{"formula": "amorphous (HfO2)0.38(TiO2)0.302(La2O3)0.117(BaO)0.201", "xc": "r2SCAN+rVV10", "remark": "a learned potential made the glass", "density [g cm⁻³]": 6.466, "Young's modulus [GPa]": 86.995, "average coordination number of the cations": 6.335, "mean bond distance [Å]": 2.307, "formation energy relative to the pure elements [eV per atom]": -3.578}
{"formula": "amorphous Si9Se91 (at.%)", "xc": "r2SCAN+rVV10", "remark": "a learned potential made the glass", "density [g cm⁻³]": 4.001, "Young's modulus [GPa]": 12.152, "average coordination number": 2.173, "mean bond distance [Å]": 2.339, "formation energy relative to the pure elements [eV per atom]": -0.037}
{"formula": "amorphous Ge7Sb32Se61 (at.%)", "xc": "r2SCAN+rVV10", "remark": "a learned potential made the glass", "density [g cm⁻³]": 5.01}
{"formula": "Ni70W21P9 glass (at.%)", "xc": "r²SCAN", "remark": "a learned potential made the glass", "density [g cm⁻³]": 11.655, "average coordination number": 12.087, "mean bond distance [Å]": 2.536, "formation energy relative to the pure elements [eV per atom]": -0.019}